Calculated properties

compound	space group	theory	atomic volume [Å³ per atom]
NbWMo2	Pm, No. 6	GGA-PBEsol	15.9